Simulation summary

We ran r2SCAN+rVV10 on a Cl atom (bonded to Ti, and to W of the surface; one of 4 alike) of intact adsorbed TiCl4 on W(110) (clean surface) (coverage 0.88 × 10¹⁴ cm⁻²) (remark: at best metastable, as a reacted form is lower) and found that its bond length Cl-Ti is 2.41 Å, its bond length Cl-W (to the surface) is 2.50 Å and its height above the adsorbate-free surface's top heavy atom is 2.6 Å.

We ran r2SCAN+rVV10 on a Cl atom (bonded to Ti of the surface; one of 3 alike) of reacted PCl3 (split into P (on Si and Ti) and 3 × Cl (on Ti)) on bare C54-TiSi2(001) (coverage 0.64 per nm²) (remark: the thin slab distorts; the surface is metastable, as it has a lower form; other products may be lower) and found that its bond length Cl-Ti (to the surface) is 2.33 Å and its height above the adsorbate-free surface's top heavy atom is 2.2 Å.